compound & case & theory & remark & result \\
\hline
otherwise hydrogen-terminated Si(001) 2x1 surface with rebonded SB-type steps & reaction SiH4(g) → SiH3* + H* (dissociative adsorption; SiH3 goes to the Ge atom and H to the Si atom) at two neighbouring rebonded atoms at a step's foot (bare Si and bare Ge), cell cross-section 4.73 nm² parallel to the surface & transition-state theory on RPBE//r²SCAN+rVV10 & r2SCAN+rVV10 missed its lab check on barriers & log10 of the rate in s⁻¹ per unoccupied site for gas-phase reactant at 1 Torr crossing the barrier at 400 °C 2.6; log10 of the rate in s⁻¹ per unoccupied site for gas-phase reactant at 1 Torr crossing the barrier at 600 °C 2.7; log10 of the rate in s⁻¹ per unoccupied site for gas-phase reactant at 1 Torr crossing the barrier at 800 °C 2.9; log10 of the rate in s⁻¹ per unoccupied site for gas-phase reactant at 1 Torr crossing the barrier at 1000 °C 3.0 \\
Cl-covered Si(001)-2×1, strained by +1.5% in its plane & reaction H(g) + Cl* → HCl(g) (abstraction by a radical) at a surface Si atom, 2.44 nm² cell & transition-state theory on HSE06-D3(BJ)//r²SCAN+rVV10 & r2SCAN+rVV10 missed its lab check on barriers & log10 of the rate in s⁻¹ per unoccupied site for gas-phase reactant at 1 Torr crossing the barrier at 400 °C 3.4; log10 of the rate in s⁻¹ per unoccupied site for gas-phase reactant at 1 Torr crossing the barrier at 600 °C 4.0; log10 of the rate in s⁻¹ per unoccupied site for gas-phase reactant at 1 Torr crossing the barrier at 800 °C 4.4; log10 of the rate in s⁻¹ per unoccupied site for gas-phase reactant at 1 Torr crossing the barrier at 1000 °C 4.7 \\
bare monoclinic ZrO2(-111) & etch step CH3Cl(g) → CH3 (on 1 O) + Cl (on 1 Zr) (CH3Cl breaking its C-Cl bond), 1.33 nm² cell & transition-state theory on HSE06-D3(BJ)//r²SCAN+rVV10 & not checked against measurements & base-10 logarithm of the forward rate per unoccupied site in s⁻¹, from the gas at 1 Torr, 250 °C -6.0; base-10 logarithm of the forward rate per unoccupied site in s⁻¹, from the gas at 1 Torr, 600 °C -2.7; log10 k (k in s⁻¹) at 25 °C, starting from the adsorbed state -13.0; log10 k (k in s⁻¹) at 250 °C, starting from the adsorbed state -2.0; log10 k (k in s⁻¹) at 600 °C, starting from the adsorbed state 3.9 \\
hydroxylated α-cristobalite SiO2(101) (4.9 OH/nm², single silanols) & etch step (*O)3Si(CF3) + H2O(g) → (*O)2Si(CF3)(OH) + *OH (H2O breaking the Si-O back bond), computational cell spanning 1.63 nm² in the surface plane & transition-state theory on HSE06-D3(BJ)//r²SCAN+rVV10 with a CCSD(T) cluster correction & r2SCAN+rVV10 missed its lab check on barriers; a higher saddle may lie on the way & log10 of the forward rate per vacant site (s⁻¹) from the gas at a reactant partial pressure of 1 Torr and 25 °C -16.9; log10 of the forward rate per vacant site (s⁻¹) from the gas at a reactant partial pressure of 1 Torr and 250 °C -8.9; log10 of the forward rate per vacant site (s⁻¹) from the gas at a reactant partial pressure of 1 Torr and 600 °C -4.5; log₁₀ of the surface reaction rate constant k (s⁻¹) from the adsorbed state at 25 °C -13.8; log₁₀ of the surface reaction rate constant k (s⁻¹) from the adsorbed state at 250 °C -2.6; log₁₀ of the surface reaction rate constant k (s⁻¹) from the adsorbed state at 600 °C 3.3 \\